Within transition-state theory on optB88-vdW//r2SCAN+rVV10, the reaction Si-H* + Ru(EtCp)2 → Si-Ru(EtCp)* + EtCpH (Ru(EtCp)2 = bis(ethylcyclopentadienyl)ruthenium) at a full inhibitor layer of butanethiol (bound by BuSH + NH2* → C4H9S* + NH3; 3.4 per nm²) on NH2/H-terminated Si(100)-(2×1) (one of each per dimer, all NH2 on the same side of the dimer row) (1.18 nm² cell, gas at 10 Pa) (remark: not checked against measurements; with estimated vibrations) is found to have an Arrhenius activation energy at 250 °C, relative to the adsorbed state of 2.35 eV, a log10 of the surface reaction rate constant relative to the adsorbed state, k in s⁻¹, T = 250 °C of -11.5, a log10 of the backward rate constant (s⁻¹) at 250 °C of 11.4 and a lg of the reactive collision probability at the surface at 250 °C of -22.2.

HfCl4 adsorbed on a full inhibitor layer of aniline (bound by aniline → C6H6N* + ½ H2; 4.0 per nm²), less one molecule per cell, on Ru(0001) + (2×2)-O_hcp at θ = 1/4 (1.76 nm² cell) was studied in transition-state theory on r2SCAN+rVV10 (remark: not checked against measurements; with estimated vibrations), where its molecular desorption activation energy from the local Arrhenius slope at 250 °C equals 2.14 eV, its base-10 logarithm of the Arrhenius A factor for non-dissociative desorption in s⁻¹ at 250 °C equals 17.3, its log10 k_des (k_des in s⁻¹) for desorption of the intact molecule at 150 °C equals -8.3, its log10 k_des (k_des in s⁻¹) for desorption of the intact molecule at 250 °C equals -3.4 and its log10 k_des (k_des in s⁻¹) for desorption of the intact molecule at 350 °C equals -0.1.

Within transition-state theory on rev-vdW-DF2//r2SCAN+rVV10, the reaction O-H* + Ru(tmm)(CO)3 → O-Ru(CO)3(tmm·H)* (Ru(tmm)(CO)3 = tricarbonyl(trimethylenemethane)ruthenium) at a full inhibitor layer of ethanol (bound by EtOH + OH* → C2H5O* + H2O; 3.4 per nm²), less one molecule per cell, on model native oxide of Mo: a-MoO3, 4.1 OH nm⁻² (1.46 nm² cell, gas at 10 Pa) (remark: not checked against measurements; a higher saddle may lie on the way; a structure isn't fully relaxed; from a constrained structure, not a true saddle; one patch of a glass that a learned potential made; the product can fall back, so it assumes a further step that takes 1 s; with estimated vibrations) is found to have a lg(r_net / s⁻¹) per site, competing pathways excluded, T = 150 °C of -3.1, a lg(r_net / s⁻¹) per site, competing pathways excluded, T = 250 °C of -5.1 and a lg(r_net / s⁻¹) per site, competing pathways excluded, T = 350 °C of -6.4.

The reaction [C6H3N3]H* + RuO4 → [C6H3N3]ORuO2(OH)* at a full inhibitor layer of benzotriazole (bound by benzotriazole → C6H4N3* + ½ H2; 4.7 per nm²) on bare (111) face of copper (1.48 nm² cell, gas at 10 Pa) was studied in transition-state theory on r2SCAN+rVV10 (remark: not checked against measurements; from a constrained structure, not a true saddle; the adsorbed precursor is ionized, so this holds only at about one per cell; with estimated vibrations), where its lg(r_net / s⁻¹) per site, competing pathways excluded, T = 150 °C equals -0.5, its lg(r_net / s⁻¹) per site, competing pathways excluded, T = 250 °C equals -0.4 and its lg(r_net / s⁻¹) per site, competing pathways excluded, T = 350 °C equals -0.2.

H2 adsorbed on Cu2O(100) with 5.6 bridging OH per nm² (a model of copper's native oxide), carrying the product of O-H* + RuCpEt(CO)2 → O-RuEt(CO)2* + CpH (1.43 nm² cell) was studied in r2SCAN+rVV10 (remark: not checked against measurements; the precursor's own reaction is doubtful), where its E_ads of the molecule (negative = bound) equals -0.09 eV.

Within optB88-vdW//r2SCAN+rVV10, the reaction O-[C5H13O2Si]* + MoCl5 → O-MoCl4* + [C5H13O2Si]Cl at a full inhibitor layer of trimethoxy(propyl)silane (bound by Si(nPr)(OMe)3 + H* → SiC5H13O2* + CH4O; 1.6 per nm²) on non-crystalline Ta2O5 with 4.7 surface OH groups per square nanometer (1.27 nm² cell) (remark: not checked against measurements; one patch of a glass that a learned potential made; the slab has a lower form) is found to have a reaction energy from the separated reactants to the adsorbed products of -0.73 eV and a reaction energy from the separated reactants to the separated products of -0.04 eV.

Within optB88-vdW//r2SCAN+rVV10, the reaction MoCl5 → MoCl4* + Cl* at a full inhibitor layer of phenylphosphonic acid (bound by PhPO3H2 → PC6H6O3* + ½ H2; 2.0 per nm²) on bare W(110) (1.48 nm² cell) (remark: not checked against measurements; from a constrained structure, not a true saddle; the adsorbed precursor is ionized, so this holds only at about one per cell) is found to have an energy barrier with respect to the adsorbed state of 2.93 eV.

Within transition-state theory on optB88-vdW//r2SCAN+rVV10, H2 adsorbed on AlN(0001), with NH2 on three in four of the top Al atoms and NH3 on the rest, carrying the product of N-H* + MoOCl4 → N-MoOCl3* + HCl (1.00 nm² cell) (remark: not checked against measurements; the polar slab has an unscreened field; the precursor's own reaction is doubtful) is found to have a molecular desorption activation energy from the local Arrhenius slope at 250 °C of 0.05 eV.

Within optB88-vdW//r2SCAN+rVV10, the reaction [C5H8N]* + Ru(tmm)(CO)3 → [C5H8N]Ru(tmm)(CO)2* + CO (Ru(tmm)(CO)3 = tricarbonyl(trimethylenemethane)ruthenium) at a full inhibitor layer of pentanenitrile (bound by BuCN → C5H8N* + ½ H2; 2.8 per nm²), less one molecule per cell, on bare TiN(100) (1.78 nm² cell) (remark: not checked against measurements) is found to have a reaction energy from the separated reactants to the adsorbed products of 0.45 eV and a reaction energy from the separated reactants to the separated products of 0.31 eV.

Within transition-state theory on optB88-vdW//r2SCAN+rVV10, the reaction RuCp2 → Ru(C5H5)* + C5H5* (opening one of the surface's Si-O bonds; RuCp2 = bis(cyclopentadienyl)ruthenium) on Si-CH3-terminated amorphous SiO2 (4.1 groups per nm²) (1.45 nm² cell, gas at 10 Pa) (remark: r2SCAN+rVV10 missed its lab check on sticking probabilities; may include the release of crowding strain; one patch of a glass that a learned potential made; the product can fall back, so it assumes a further step that takes 1 s; the saddle may be that of another motion; the slab may have a lower form) is found to have a lg(r_net / s⁻¹) per site, competing pathways excluded, T = 150 °C of -53.3, a lg(r_net / s⁻¹) per site, competing pathways excluded, T = 250 °C of -45.5, a lg(r_net / s⁻¹) per site, competing pathways excluded, T = 350 °C of -40.2 and a lg(r_net / s⁻¹) per site, competing pathways excluded, T = 450 °C of -36.4.

The reaction RuCp2 → C10H9Ru* + H* (by C-H scission, on the surface's metal atoms; RuCp2 = bis(cyclopentadienyl)ruthenium) on Mo(110) surface covered by half a monolayer of oxygen on triply coordinated sites in a (2×1) pattern (1.12 nm² cell) was studied in RPBE//r2SCAN+rVV10 (remark: r2SCAN+rVV10 missed its lab check on barriers), where its energy barrier with respect to the adsorbed state equals 1.28 eV and its apparent activation energy relative to the separated reactants equals 1.65 eV.

Within transition-state theory on r2SCAN+rVV10, the reaction [C6H6N]* + HfCl4 → Cl* + [C6H6N]HfCl3 at a full inhibitor layer of aniline (bound by aniline + OH* → C6H6N* + H2O; 4.6 per nm²) on HfO2(-111) (monoclinic, hydroxylated, terminal OH 2.3/nm², bridging OH 2.3/nm²) (1.31 nm² cell, gas at 10 Pa) (remark: not checked against measurements; a higher saddle may lie on the way; an unconfirmed saddle; with estimated vibrations) is found to have an Arrhenius activation energy at 250 °C, relative to the adsorbed state of 2.72 eV, a log10 of the attempt frequency for reaction from the adsorbed state in s⁻¹ at 250 °C of 11.2, a log10 of the surface reaction rate constant relative to the adsorbed state, k in s⁻¹, T = 250 °C of -15.1, a log10 of the backward rate constant (s⁻¹) at 250 °C of -12.9 and a lg of the reactive collision probability at the surface at 250 °C of -29.0.

MoO2Cl2 adsorbed on a full inhibitor layer of (dimethylamino)trimethylsilane (bound by SiMe3(NMe2) → SiC5H14N* + ½ H2; 1.9 per nm²) on bare (111) face of iridium (1.59 nm² cell, gas at 10 Pa) was studied in transition-state theory on optB88-vdW//r2SCAN+rVV10 (remark: not checked against measurements; with estimated vibrations), where its base-10 logarithm of the equilibrium fractional coverage of the intact adsorbate at 400 °C, without reactions equals -8.3.

Within transition-state theory on r2SCAN+rVV10, the reaction Hf(NMe2)4 → C8H23HfN4* + H* (by C-H scission, on the surface's metal atoms; Hf(NMe2)4 = tetrakis(dimethylamido)hafnium) at a full inhibitor layer of ethanol (bound by EtOH → C2H5O* + ½ H2; 7.8 per nm²), less one molecule per cell, on distorted cubic TaN(100), bare (1.54 nm² cell, gas at 10 Pa) (remark: not checked against measurements; a product has no bond to the surface, and might desorb; its electronic state is in doubt; the ideal slab's distortion is peculiar to this cell; with estimated vibrations) is found to have a log10 of the backward rate constant (s⁻¹) at 250 °C of 1.6.

Within r2SCAN+rVV10, the reaction Ru(tmm)(CO)3 → Ru(tmm)(CO)2* + CO (Ru(tmm)(CO)3 = tricarbonyl(trimethylenemethane)ruthenium) on (0001) facet of hexagonal La2O3 bearing 10.0 hydroxyl (OH) groups per square nanometer (1.20 nm² cell) (remark: this method missed its lab check on barriers; a lower path may exist; other bonds change too; the slab has a lower form; the surface has many forms, and lower ones may exist) is found to have an apparent activation energy relative to the separated reactants of 0.80 eV.

The reaction [C8H11O2Si]* + Mo(CO)6 → [C8H11O2Si]Mo(CO)5* + CO at a full inhibitor layer of trimethoxy(phenyl)silane (bound by SiPh(OMe)3 + H* → SiC8H11O2* + CH4O; 1.8 per nm²), less one molecule per cell, on non-crystalline Al2O3 with 7.2 surface OH groups per square nanometer (1.11 nm² cell) was studied in rev-vdW-DF2//r2SCAN+rVV10 (remark: not checked against measurements; one patch of a glass that a learned potential made; the slab has a lower form), where its apparent activation energy relative to the separated reactants equals 0.77 eV, its energy barrier with respect to the adsorbed state equals 1.43 eV, its reaction energy from the separated reactants to the adsorbed products equals 0.25 eV and its reaction energy from the separated reactants to the separated products equals 0.43 eV.

Within transition-state theory on rev-vdW-DF2//r2SCAN+rVV10, the reaction O-H* + MoO2Br2 → O-MoOBr2(OH)* on model ruthenium native oxide, disordered RuO2 on Ru(0001), OH density 3.8 per nm² (1.57 nm² cell, gas at 10 Pa) (remark: this method missed its lab check on sticking probabilities; a structure isn't fully relaxed; includes a change of the surface's moments; its electronic state is in doubt; one patch of a glass that a learned potential made; other bonds change too; the adsorbed molecule has a nearly broken bond; the product can fall back, so it assumes a further step that takes 1 s; with estimated vibrations) is found to have a lg(r_net / s⁻¹) per site, competing pathways excluded, T = 150 °C of -7.7, a lg(r_net / s⁻¹) per site, competing pathways excluded, T = 250 °C of -6.3, a lg(r_net / s⁻¹) per site, competing pathways excluded, T = 350 °C of -7.0 and a lg(r_net / s⁻¹) per site, competing pathways excluded, T = 450 °C of -8.0.

Tricarbonyl(trimethylenemethane)ruthenium adsorbed on clean (100)-oriented TiC surface (1.21 nm² cell) was studied in transition-state theory on rev-vdW-DF2//r2SCAN+rVV10 (remark: not checked against measurements; a lower, reacted state exists), where its molecular desorption activation energy from the local Arrhenius slope at 250 °C equals 1.38 eV, its log10 k_des (k_des in s⁻¹) for desorption of the intact molecule at 150 °C equals 3.8, its log10 k_des (k_des in s⁻¹) for desorption of the intact molecule at 250 °C equals 7.0, its log10 k_des (k_des in s⁻¹) for desorption of the intact molecule at 350 °C equals 9.1 and its log10 k_des (k_des in s⁻¹) for desorption of the intact molecule at 450 °C equals 10.6.

(cyclopentadienyl)tris(dimethylamido)hafnium adsorbed on 4H-SiC(0001) surface with one OH group bonded to each topmost Si (0.98 nm² cell) was studied in transition-state theory on HSE06-D3(BJ)//r2SCAN+rVV10 (remark: not checked against measurements; on the hexagonally stacked one of this polytype's two terraces), where its molecular desorption activation energy from the local Arrhenius slope at 250 °C equals 0.68 eV, its log10 k_des (k_des in s⁻¹) for desorption of the intact molecule at 150 °C equals 10.9 and its log10 k_des (k_des in s⁻¹) for desorption of the intact molecule at 250 °C equals 12.5.

The reaction C4H7O2* + H2O → nPrCOOH + OH* at a full inhibitor layer of butanoic acid (bound by nPrCOOH + NH2* → C4H7O2* + NH3; 4.3 per nm²) on amorphous Si3N4 with 4.3 NH2 and 4.3 NH per nm² (1.16 nm² cell, gas at 10 Pa) was studied in transition-state theory on ωB97M-V//r2SCAN+rVV10 (remark: r2SCAN+rVV10 missed its lab check on layers' densities and losses; its edge-sharing tetrahedra may be unusually reactive; one patch of a glass that a learned potential made; the slab has a lower form; with estimated vibrations), where its −k_B d ln k_des/d(1/T) of the gaseous product at 250 °C equals 0.53 eV and its base-10 logarithm of the product desorption rate constant in s⁻¹ at 250 °C equals 12.4.

Within transition-state theory on r2SCAN+rVV10, the reaction O-H* + RuCp2 → O-Ru(C5H5)* + CpH (RuCp2 = bis(cyclopentadienyl)ruthenium) on OH-terminated wurtzite ZnO(0001) with a bridging hydroxyl density of 5.6 nm⁻² (1.08 nm² cell, gas at 10 Pa) (remark: this method missed its lab check on sticking probabilities; the polar slab has an unscreened field) is found to have an Arrhenius activation energy at 250 °C, relative to the adsorbed state of 1.67 eV, a log10 of the attempt frequency for reaction from the adsorbed state in s⁻¹ at 250 °C of 11.5, a log10 of the surface reaction rate constant relative to the adsorbed state, k in s⁻¹, T = 250 °C of -4.5, a log10 of the backward rate constant (s⁻¹) at 250 °C of 9.3 and a lg of the reactive collision probability at the surface at 250 °C of -14.0.

Within transition-state theory on r2SCAN+rVV10 (no better than guessing on published processes), the initial uptake of SiCl4 with no inhibitor on bare Ge(100), with buckled dimers (p(2×2)) versus amorphous SiO2 with 4.1 OH per nm² (precursor at 10 Pa) (remark: this method missed its lab check on sticking probabilities; first steps on ideal surfaces, not a film's selectivity; one patch of a glass that a learned potential made; the reference surface relaxed to a lower form; the slab has a lower form; this approach missed its lab check on selectivity; uptake on bare Ge may be too low) is found to have a log10 S at 400 °C (S being the uptake rate on bare Ge divided by that on SiO2) of 4.2.

The reaction Hf(NMe2)4 → C8H23HfN4* + H* (by C-H scission; Hf(NMe2)4 = tetrakis(dimethylamido)hafnium) at a full inhibitor layer of aniline (bound by aniline → C6H6N* + H*; 3.6 per nm²), less one molecule per cell, on bare CoSi2(111), ending in a Si-Co-Si trilayer (1.10 nm² cell) was studied in optB88-vdW//r2SCAN+rVV10 (remark: not checked against measurements; an unconfirmed saddle), where its apparent activation energy relative to the separated reactants equals -0.10 eV, its energy barrier with respect to the adsorbed state equals 1.12 eV and its ΔE_TS, inhibited minus uninhibited surface, each at its best site equals 1.69 eV.

Within transition-state theory on HSE06-D3(BJ)//r2SCAN+rVV10, the reaction Ru(dmpd)* + H2 → RuH* + Hdmpd on hydroxylated monoclinic ZrO2(-111), with 4.5 bridging OH per nm², carrying the product of O-H* + Ru(dmpd)2 → O-Ru(dmpd)* + Hdmpd (1.33 nm² cell, gas at 10 Pa) (remark: not checked against measurements; includes a rearrangement of the surface; the precursor's own reaction is doubtful; with estimated vibrations) is found to have a log10 of the surface reaction rate constant relative to the adsorbed state, k in s⁻¹, T = 250 °C of 5.7.

Within r2SCAN+rVV10, MoOCl4 adsorbed on non-crystalline InGaZnO4 with 6.9 surface OH groups per square nanometer (1.16 nm² cell) (remark: not checked against measurements; includes a rearrangement of the surface; one patch of a glass that a learned potential made; the adsorbed molecule has a nearly broken bond; the slab has a lower form) is found to have an E_ads of the molecule (negative = bound) of -2.63 eV.